First-principles data

Within DFT-PBEsol, randomly placed Ge atoms on Al sites in RuAl (Pm-3m) (6.1 per 100 lattice sites, or 12% of the Al sites) is found to have a d$_{min}$(Ge–Ge) of 3.02 Å, a shortest Ge–Al distance of 2.96 Å, a shortest Ge–Ru distance of 2.50 Å, a d$_{min}$(Al–Al) of 2.89 Å, a shortest Al–Ru distance of 2.53 Å and a d$_{min}$(Ru–Ru) of 2.82 Å.